We ran DFT-PBEsol on SnHgZnGeP4 (I-4) and found that its E_f is -0.10 eV per atom.
When In5GaP5As (Pmm2) is calculated with PET-MAD-S 1.6 (machine-learned potential), the E_f is -0.38 eV per atom.
We ran DFT-HSE06 on AuPd2La (P4/mmm) and found that its E_f is -0.85 eV per atom.
We ran HSE06+D3(BJ) on Zr2SnSe3S3 (P1) and found that its E_f is -1.25 eV per atom.